Simulation summary

Calculations on a neutral vacant nitrogen site in AlHf₂N MAX phase (32 atoms per supercell, pure elements as reference) with OFR2 (remark: doubtful: it includes the strain energy of another functional's geometry) yield a formation energy of 4.86 eV.
Calculations on rhenium substituting for niobium in wolframite-type NbScO₄ (12.5% Re substitution) with PBEsol yield a net spin magnetic moment per cell of 2 Bohr magnetons and a largest local magnetic moment (spin contribution) of 0.941 Bohr magnetons.
Calculations on SnCuPd₄ [C2/m] with PBEsol yield an atomic volume of 14.9 A^3/atom.
Calculations on ScCoPdAl [F-43m] with mBEEF yield a N(E) within ~0.2 eV of EF of 0.250 states/eV per atom, a mean Fermi speed of 6.346 10⁵ m/s, a spin polarisation in the vicinity of the Fermi level of 72.89 % and a largest local magnetic moment (spin contribution) of 1.360 Bohr magnetons.
With HSE06, we obtain for a ZrPdAs₂(100) slab [P4/nmm] (slab thickness = 3.9 Å) a work function Φ of 4.38 eV.
With PBEsol, we obtain for tin substituting for indium in InAgS₂ [R3m] (25% Sn substitution) a lattice parameter along the a axis of 3.815 Å, a c of 20.66 Å, an average bond length at the dopant site (7 nearest neighbors) of 2.756 Å and a relative change in volume per atom of 1.580 %.
With HSE06, we obtain for a neutral vacant selenium site (site 6 of 6) in Cd₄SSe₃ [Pm] (32 atoms per supercell, pure elements as reference) a formation energy of 3.14 eV.
Calculations on the (010) surface of NiV2Se4 [C2/m] (8.3 Å film) with HISS (remark: doubtful: it includes the strain energy of another functional's geometry) yield a surface energy per unit area of 0.55 J/m^2.
Calculations on Ca substituting for Ba (site 1 of 2) in 4H-BaRuO3 [P63/mmc] (1 in 8) with r2SCAN yield a N(E) within ~0.4 eV of EF of 0.593 states/eV per atom.
Calculations on a neutral vacant molybdenum site (site 4 of 5) in Mo₅WC₃ [Cm] (36 atoms per supercell, pure elements as reference) with r2SCAN+SOC (remark: doubtful: it includes the strain energy of another functional's geometry) yield a formation energy of 2.41 eV.
With SevenNet-l3i5 (machine-learned potential), we obtain for InCa₃N₃ [Cmcm] a ΔEf of -0.62 eV atom⁻¹.
Calculations on neutral antimony on the nickel site (site 2 of 3) in InNi₄Ca₂Sb₃ [P4̄m2] (30 atoms per supercell, pure elements as reference) with LDA (remark: doubtful: it includes the strain energy of another functional's geometry) yield a formation energy of 1.42 eV.
Calculations on Hf₆CN [P312] with r2SCAN yield a ΔEf of -0.81 eV atom⁻¹.
With r2SCAN, we obtain for the (010) surface of Cd2Hg2STe3 [Cm] (6.7 Å film) a surface energy per unit area of 0.23 J/m^2.
Calculations on Sr2PrSbO6 [P21/c] with PBEsol yield a largest local magnetic moment (spin contribution) of 1.793 Bohr magnetons.
With r2SCAN, we obtain for zinc substituting for arsenic (site 2 of 3) in Cu₃AgLa₂As₄ [C222] (sublattice concentration 1/12) a N(E) within ~0.4 eV of EF of 0.188 states/eV per atom.
With r2SCAN, we obtain for carbon substituting for oxygen in In₂Ca₆O [Fm3̄m] (sublattice concentration 1/4) a lattice parameter along the a axis of 10.04 Å, an average bond length at the dopant site (6 nearest neighbors) of 2.426 Å and a relative change in volume per atom of 2.390 %.
With HSE06, we obtain for Pb substituting for Al (next to 7 Al, 6 Fe and 1 La) in LaFe5Al7 [C2] (1 in 14) (remark: doubtful: it includes the strain energy of another functional's geometry) a substitution energy of 0.96 eV.
With PBEsol, we obtain for a VNbB(001) slab [I4/mmm] (slab thickness = 13.0 Å) a work function Φ of 3.76 eV.
With r2SCAN+SOC, we obtain for silicon substituting for platinum in L12 Pt₃Ti (sublattice concentration 1/24) a substitution energy of 1.68 eV.
Calculations on AlBi₂ScO₆ [P2₁/c] with MACE-MPA-0 (machine-learned potential) yield a lowest zone-center optical phonon frequency (negative if imaginary) of 19.25 cm^-1.
Calculations on ErSeO₃Cl [Pnma] with PBEsol yield a net spin moment of 0.50 μB per atom.
With PBEsol, we obtain for PdGe₃P₂ [P1] a computed VBM–CBM gap of 0.00 eV.
With r2SCAN, we obtain for the (110) surface of Ti4VPd3 [P4/mmm] (10.2 Å film) (remark: doubtful) a surface energy per unit area of 1.76 J/m^2.